First-principles data

Within HSE06 ΔSCF on r²SCAN+rVV10 geometries, a C atom (bonded to 3 H and N; one of 6 alike) of intact adsorbed HfCp(NMe2)3 on a-HfO<sub>2</sub> with F coverage of 6.7 nm⁻² (at a coverage of 0.84/nm²) (remark: its lab check passed, but had no case like this; one small patch, and a learned potential made the glass; the surface is metastable, as it has a lower form) is found to have a core-level C 1s binding energy (from the vacuum level of the adsorbate-free surface, calibrated to one measured line) of 291.17 eV.